Simulation summary

crystal  symmetry  theory  optical absorption per unit volume of a small spherical particle in water between 400 and 700 nm [μm²/μm³]  optical absorption per unit volume of a small spherical particle in water between 700 and 1350 nm [μm²/μm³]
cubic intermetallic Y₆Mg₂₃Au  Fm3̄m  DFT (r2SCAN)  16  4.0
colusite Cu₁₃Ge₃MoS₁₆  -  DFT (r2SCAN)  14  3.4
orthorhombic scandium monogermanide (ScGe)  Cmcm  DFT (r2SCAN)  12  7.4
hexagonal intermetallic Hf₆AuAl₂  P6̄2m  DFT (r2SCAN)  13  5.4
orthorhombic intermetallic ScAgZn₁₄  Amm2  DFT (r2SCAN)  7.8  2.5
orthorhombic intermetallic Sc₂HfRh  Cmcm  DFT (r2SCAN)  17  5.6
tetragonal intermetallic Sr₂PtZn₇  P4̄m2  DFT (r2SCAN)  26  3.2
Ba2Rh3  P-3m1  r2SCAN+rVV10  20  4.9
cubic intermetallic YScRuIr  F4̄3m  DFT (r2SCAN)  20  6.0
tetragonal intermetallic Pt₉Sn₂Bi  P4/mmm  DFT (r2SCAN)  8.7  2.3
monoclinic intermetallic La₃Pd₄Cu₂  C2/m  DFT (r2SCAN)  15  7.3
Sc6VBi2  P-62m  DFT (r2SCAN)  15  4.8
tetragonal intermetallic Mg₄NiPt₅  P4/mmm  DFT (r2SCAN)  17  4.7
orthorhombic intermetallic Ca₂PtCu₂  Immm  DFT (r2SCAN)  22  9.4
monoclinic AuAsTe₄  C2/m  r2SCAN+rVV10  9.0  0.97
Mg2Pt5Si  Pbam  DFT (r2SCAN)  14  2.6
rhombohedral intermetallic Au₂AlBi  R3̄m  DFT (r2SCAN)  11  3.3
tetragonal lanthanum yttrium rhodium silicide LaYRh₄Si₄  P4/mmm  DFT (r2SCAN)  19  5.8
cubic elemental tantalum (Ta)  Im3̄m  DFT (r2SCAN)  19  3.6
VW14Mo  Cmmm  DFT (r2SCAN)  11  4.8
cubic rhodium gallium antimonide RhGaSb  F4̄3m  DFT (r2SCAN)  19  7.0
tetragonal intermetallic Ca₆ZnIn  I4/mmm  DFT (r2SCAN)  53  4.6
hexagonal magnesium niobium boride Mg₂NbB₆  P6/mmm  DFT (r2SCAN)  13  3.1
HfTaW4  F-43m  DFT (r2SCAN)  7.7  3.5